Calculated properties

amorphous In-Zn mixed oxide with a molar In-to-Zn ratio of 1:2, Zn atom (bonded to 4 O; 2.97 Å from the defect) at interstitial H (charge +1; as a hydroxyl; nearest metals Zn at 2.4 Å, Zn at 2.5 Å, In at 2.7 Å, In at 2.7 Å and Zn at 3.0 Å) by r2SCAN meta-GGA (remark: not checked against measurements; a learned potential made the glass; without the cell's charged background, about 0.2 eV higher per unit of positive charge; with the core hole its sign may differ) → initial-state ΔBE(Zn 1s) vs. the Zn mean in the defect-free film 0.19 eV, initial-state ΔBE(Zn 1s) vs. the same atom without the defect -0.10 eV
amorphous Ga-Zn mixed oxide with a molar Ga-to-Zn ratio of 1:5, Zn atom (neighbours O at 1.89, 2.00, 2.01 and 2.14 Å; nearest metal Ga at 2.97 Å; 2.6 Å from the defect) at interstitial H (charge +1; as a hydroxyl; nearest metals Zn at 2.6 Å, Zn at 2.6 Å, Zn at 2.7 Å, Zn at 3.1 Å and Ga at 3.4 Å) by r2SCAN meta-GGA (remark: not checked against measurements; a learned potential made the glass; includes a lasting rearrangement of the glass; without the cell's charged background, about 0.2 eV higher per unit of positive charge; with the core hole its sign may differ) → initial-state ΔBE(Zn 1s) vs. the Zn mean in the defect-free film 0.21 eV, initial-state ΔBE(Zn 1s) vs. the same atom without the defect 0.34 eV
amorphous Ga-Zn mixed oxide with a molar Ga-to-Zn ratio of 1:2, Zn atom (bonded to 4 O; 3.88 Å from the defect) at an O vacancy (charge 0; the missing O was bonded to 1 Ga and 3 Zn; nearest metals Zn at 1.7 Å, Zn at 1.8 Å, Zn at 1.9 Å, Ga at 3.0 Å and Zn at 3.2 Å) by r2SCAN meta-GGA (remark: not checked against measurements; a learned potential made the glass; includes a lasting rearrangement of the glass; with the core hole its sign may differ) → initial-state ΔBE(Zn 1s) vs. the Zn mean in the defect-free film -0.20 eV, initial-state ΔBE(Zn 1s) vs. the same atom without the defect -0.08 eV
amorphous Ga-Zn mixed oxide with a molar Ga-to-Zn ratio of 2:1, Zn atom (bonded to 4 O; 3.03 Å from the defect) at an O vacancy holding one H (charge +1; as H on metal; the missing O was bonded to 2 Ga and 1 Zn; nearest metals Ga at 1.9 Å, Zn at 2.0 Å, Ga at 2.5 Å, Ga at 2.5 Å and Zn at 3.5 Å) by r2SCAN meta-GGA (remark: not checked against measurements; a learned potential made the glass; includes a lasting rearrangement of the glass; without the cell's charged background, about 0.2 eV higher per unit of positive charge; with the core hole its sign may differ) → initial-state ΔBE(Zn 1s) vs. the Zn mean in the defect-free film 0.11 eV, initial-state ΔBE(Zn 1s) vs. the same atom without the defect 0.15 eV